amorphous SiO2 film surface with an areal OH density of 4.1/nm², reaction [CH3O3S]* + HfCp(NMe2)3 → NMe2* + [CH3O3S]Hf(C5H5)(NMe2)2 (HfCp(NMe2)3 = (cyclopentadienyl)tris(dimethylamido)hafnium) at a full inhibitor layer of methanesulfonic acid (bound by MeSO3H + OH* → CH3SO3* + H2O; 3.4 per nm²), 1.45 nm² cell by rev-vdW-DF2//r2SCAN+rVV10 (remark: not checked against measurements; an unconfirmed saddle; one patch of a glass that a learned potential made; the slab has a lower form) -> apparent activation energy relative to the separated reactants 0.75 eV, barrier height measured from the adsorbed state 1.43 eV